crystal & symmetry & system & functional & remark & substitution energy [eV] \\
\hline
CaPdAlSi2 & I-4m2 & As substituting for Si, 1 in 18 & AM05 & doubtful: it includes the strain energy of another functional's geometry & 0.20 \\
Nb2ZrSi2C5 & P3m1 & Al-on-Si substitution (site 2 of 2), 1 in 8 & HSE06 & - & -0.04 \\